Si(100)-(2×1) passivated with one H per dimer atom (two per dimer), etch step (*Si)2(*SiH)SiH + H2O(g) → (*Si)(*SiH)SiH(OH) + *SiH (H2O breaking the Si-Si back bond), 1.18 nm² cell
functional: transition-state theory on r2SCAN+rVV10
remark: this method missed its lab check on barriers
log10 of the rate of crossing the barrier in s⁻¹ (from the gas at 1 Torr, per free site, 25 °C): -19.4
log10 of the rate of crossing the barrier in s⁻¹ (from the gas at 1 Torr, per free site, 250 °C): -10.1
log10 of the rate of crossing the barrier in s⁻¹ (from the gas at 1 Torr, per free site, 600 °C): -5.0
log10 of the rate constant of crossing the barrier in s⁻¹ (from the adsorbed state, 25 °C): -13.9
log10 of the rate constant of crossing the barrier in s⁻¹ (from the adsorbed state, 250 °C): -3.3

hydroxylated low-quartz SiO2(0001) with 9.7 geminal Si-OH per nm², etch step (*O)2Si(OH)2 + HF(g) → (*O)SiF(OH)2 + *OH (HF breaking the Si-O back bond), 1.44 nm² cell
functional: transition-state theory on rev-vdW-DF2//r2SCAN+rVV10
remark: r2SCAN+rVV10 missed its lab check on barriers
log10 of the rate of crossing the barrier in s⁻¹ (from the gas at 1 Torr, per free site, 25 °C): -15.6
log10 of the rate of crossing the barrier in s⁻¹ (from the gas at 1 Torr, per free site, 250 °C): -7.9
log10 of the rate of crossing the barrier in s⁻¹ (from the gas at 1 Torr, per free site, 600 °C): -3.7
log10 of the rate constant of crossing the barrier in s⁻¹ (from the adsorbed state, 25 °C): -13.8
log10 of the rate constant of crossing the barrier in s⁻¹ (from the adsorbed state, 250 °C): -2.5
log10 of the rate constant of crossing the barrier in s⁻¹ (from the adsorbed state, 600 °C): 3.6

(2×1)-reconstructed Si0.5Ge0.5(100) surface with each dimer atom terminated by one hydrogen atom, etch step (*GeH)(*Si)2SiH + H2O(g) → (*Si)2SiH(OH) + *GeH2 (H2O breaking the Si-Ge dimer bond), at the Si that starts bonded to H at 1.49, Si at 2.35, Si at 2.36 and Ge at 2.46 Å, whose 2.46 Å bond breaks, 1.22 nm² cell
functional: transition-state theory on rev-vdW-DF2//r2SCAN+rVV10
remark: r2SCAN+rVV10 missed its lab check on barriers; one random arrangement of the alloy
log10 of the rate of crossing the barrier in s⁻¹ (from the gas at 1 Torr, per free site, 25 °C): -12.4
log10 of the rate of crossing the barrier in s⁻¹ (from the gas at 1 Torr, per free site, 250 °C): -5.9
log10 of the rate of crossing the barrier in s⁻¹ (from the gas at 1 Torr, per free site, 600 °C): -2.3
log10 of the rate constant of crossing the barrier in s⁻¹ (from the adsorbed state, 25 °C): -6.0